Computed values

- LaAcAl2O6 (space group Fm-3m): hybrid DFT (HSE06) theoretical electronic band gap 5.20 eV